Computed values

We ran r2SCAN on NiS in F-43m and found that its E$_{form}$ is -0.41 eV per atom. In the lab, NiS (α) shows a formation enthalpy of -82 kJ/mol.
When Li2MgTa2Nb2O8 in P2/m is calculated with r2SCAN, the B$_{0}$ is 177 GPa.